{"formula": "β-Si3N4(10-10) with surface group densities of 4.5 nm⁻² for NH2 and 4.5 nm⁻² for NH", "case": "etch step (*N)2SiF2 + HCl(g) → (*N)SiClF2 + *NH (HCl breaking the Si-N back bond; once the site has reacted with 1 HF), computational cell spanning 1.32 nm² in the surface plane", "xc": "HSE06-D3(BJ)//r²SCAN+rVV10", "calculated HOMO–LUMO gap of the thin slab before the step, including surface states [eV]": 4.73, "slab HOMO energy vs. vacuum before the reaction step [eV]": -5.59, "E_LUMO (slab, before reaction, vs. vacuum) [eV]": -0.86, "calculated E_g of the thin slab with adsorbed products, surface states included [eV]": 4.67}
{"formula": "bare p(2×2)-reconstructed Si(100) with tilted dimers", "case": "reaction H2O → OH* + H* (dissociative adsorption), calculated in a cell of 1.18 square nanometers", "xc": "HSE06-D3(BJ)//r²SCAN+rVV10", "remark": "its k-points omit Γ, so the gap may be too wide; the path was followed in a higher electronic state", "calculated thin-slab E_g including surface states in the adsorbed-product state [eV]": 0.92}
{"formula": "Ge(110), with one H on each top Ge atom", "case": "etch step (*Ge)(*GeH)2Ge(OH) + HF(g) → (*Ge)(*GeH)GeF(OH) + *GeH2 (HF breaking the Ge-Ge chain bond), 1.36 nm² cell", "xc": "HSE06-D3(BJ)//r²SCAN+rVV10", "remark": "its k-points omit Γ, so the gap may be too wide", "calculated HOMO–LUMO gap of the thin slab before the step, including surface states [eV]": 2.47, "slab HOMO energy vs. vacuum before the reaction step [eV]": -5.30, "E_LUMO (slab, before reaction, vs. vacuum) [eV]": -2.83, "calculated HOMO–LUMO gap of the thin slab at the transition state, including surface states [eV]": 2.12, "calculated E_g of the thin slab with adsorbed products, surface states included [eV]": 2.41}
{"formula": "bare α-quartz SiO2(0001), closed by siloxane bridges", "case": "reaction ZrCp(NMe2)3 → Zr(C5H5)(NMe2)2* + NMe2* (dissociative adsorption), 1.44 nm² cell", "xc": "HSE06-D3(BJ)//r²SCAN+rVV10", "remark": "another bond may react more easily; may be largely strain; one edge is a state of the slab's back", "calculated thin-slab E_g including surface states in the adsorbed-product state [eV]": 4.18}
{"formula": "clean Si0.5Ge0.5(100)-p(2×2) with buckled dimers", "case": "etch step SF6(g) → 2 F (each on 1 Si) + SF4 (on 1 Ge), where the SF4 is held only through its F, with no bond from its S to the surface (SF6 breaking its S-F bond), computational cell spanning 1.22 nm² in the surface plane", "xc": "HSE06-D3(BJ)//r²SCAN+rVV10", "remark": "its k-points omit Γ, so the gap may be too wide; one random arrangement of the alloy", "calculated HOMO–LUMO gap of the thin slab before the step, including surface states [eV]": 0.92, "slab HOMO energy vs. vacuum before the reaction step [eV]": -5.43, "E_LUMO (slab, before reaction, vs. vacuum) [eV]": -4.51, "calculated HOMO–LUMO gap of the thin slab at the transition state, including surface states [eV]": 0.64, "calculated E_g of the thin slab with adsorbed products, surface states included [eV]": 0.71}
{"formula": "bare α-Al2O3(0001)", "case": "reaction GaEt3 → GaEt2* + Et* (dissociative adsorption), calculated in a cell of 1.37 square nanometers", "xc": "HSE06-D3(BJ)//r²SCAN+rVV10", "calculated HOMO–LUMO gap of the thin slab before reaction (including surface states) [eV]": 6.16, "slab HOMO energy vs. vacuum before reaction [eV]": -7.44, "pre-reaction slab LUMO (vs. vacuum) [eV]": -1.28, "calculated thin-slab E_g including surface states in the adsorbed-product state [eV]": 5.33}
{"formula": "NH2/H-terminated GaN(10-10) (one NH2 per surface Ga, one H per surface N)", "case": "etch step *Ga + *NH + HF(g) + HF(g) → *Ga-F + *NH-H + HF(g) (HF splitting its H-F bond over Ga and NH, with a second HF as the proton's relay), computational cell spanning 0.99 nm² in the surface plane", "xc": "HSE06-D3(BJ)//r²SCAN+rVV10", "remark": "other bonds change too; the saddle covers only a later part of the step; the saddle may be that of another motion", "calculated HOMO–LUMO gap of the thin slab at the transition state, including surface states [eV]": 3.59}